Simulation summary

hydroxylated α-Al2O3 (0001) facet with bridge-bonded OH at a surface concentration of 15.3/nm², Cl atom (in AlClHO; bonded to Al; accepting an H bond from O) of the adsorbed product of the step O-AlCl2* + H2O → O-AlCl(OH)* + HCl (earlier: AlCl3 monomer binds at O-H and loses Cl as HCl), coverage 0.73 per nm² by PBEsol ΔSCF on r2SCAN+rVV10 geometries (remark: not checked against measurements; the product may have lower forms) => EB(Cl 2p3/2) − EB(Cl 2p3/2, Cl bonded to Al in AlCl3 gas) -3.94 eV
α-cristobalite SiO2(101) slab with single (Q3) silanols at a coverage of 4.9 nm⁻², Cl atom (in Cl2H2MoO2; bonded to Mo; accepting 2 H bonds from O) of the adsorbed product of the step O-MoCl3(OH)* + H2O → O-MoCl2(OH)2* + HCl (earlier: MoCl5 binds at O-H and loses Cl as HCl, then H2O replaces the grafted group's Cl with OH, releasing HCl), coverage 0.61 per nm² by HSE06 ΔSCF on r2SCAN+rVV10 geometries (remark: not checked against measurements; the product may have lower forms) => EB(Cl 2p3/2) − EB(Cl 2p3/2, Cl bonded to H in HCl gas) -2.72 eV
adsorbate-free Mo(110), Cl atom (in Cl3Ta; bonded to Ta, and to 2 Mo of the surface) of reacted TaCl5 (split into Cl3Ta (on Mo) and 2 × Cl (on Mo)), coverage 0.89 per nm² by r2SCAN ΔSCF on r2SCAN+rVV10 geometries (remark: not checked against measurements; other products may be lower) => core-level shift (CLS) of Cl 2p3/2, after addition of the surface's pre-adsorption work function, with respect to the mean over the distinct Cl atoms bound to Ta in the free TaCl5 molecule -1.83 eV, initial-state part of the Cl 2p3/2 shift (relative to Cl bonded to Ta in gaseous TaCl5, the mean over its unlike such atoms, after adding the adsorbate-free surface's work function) 0.77 eV, final-state (screening) part of the Cl 2p3/2 shift (relative to Cl bonded to Ta in gaseous TaCl5, the mean over its unlike such atoms, after adding the adsorbate-free surface's work function) -2.60 eV
bare Si(100), with buckled dimers (p(2×2)), Cl atom (in Cl5Si2; bonded to Si; Cl-Si 2.09 Å) of reacted Si2Cl6 (split into Cl5Si2 (on Si) and Cl (on Si)), coverage 0.85 per nm² by PBEsol ΔSCF on r2SCAN+rVV10 geometries (remark: not checked against measurements; other products may be lower) => EB(Cl 2p3/2) − EB(Cl 2p3/2, Cl bonded to Si in Si2Cl6 gas) -1.35 eV
adsorbate-free Ru(0001), Cl atom (bonded to 3 Ru of the surface) of the adsorbed product of the step TiCl4 → TiCl3* + Cl*, coverage 0.99 per nm² by PBEsol ΔSCF on r2SCAN+rVV10 geometries (remark: not checked against measurements; the product may have lower forms) => Cl 2p3/2 core-electron binding energy shift (ΔCEBE) relative to Cl bound to Ti in an isolated TiCl4 molecule once the adsorbate-free substrate's work function is added -1.81 eV
HfO2(-111) (monoclinic, fluorinated, F coverage 18.3 nm⁻²), Cl atom (bonded to Mo; one of 2 alike) of intact adsorbed MoO2Cl2, coverage 0.76 per nm² by PBEsol ΔSCF on r2SCAN+rVV10 geometries (remark: not checked against measurements; the surface is metastable, as it has a lower form; a bond of the surface opens) => EB(Cl 2p3/2) − EB(Cl 2p3/2, Cl bonded to Mo in MoO2Cl2 gas) -0.51 eV